Calculated properties

Free carriers (electrons) in 2H-tungsten(IV) selenide was studied in HSE06 + SOC, where its Seebeck coefficient at 900 K (doping 1e+18 per cm³) equals -711 μV/K, its Seebeck coefficient at 900 K (doping 1e+19 per cm³) equals -514 μV/K, its Seebeck coefficient at 900 K (doping 1e+20 per cm³) equals -318 μV/K and its Seebeck coefficient at 900 K (doping 1e+21 per cm³) equals -145 μV/K.
Free carriers (electrons) in hexagonal trirubidium antimonide was studied in HSE06 + SOC, where its Seebeck coefficient at 900 K (doping 1e+18 per cm³) equals -272 μV/K, its Seebeck coefficient at 900 K (doping 1e+19 per cm³) equals -214 μV/K and its Seebeck coefficient at 900 K (doping 1e+20 per cm³) equals -85 μV/K.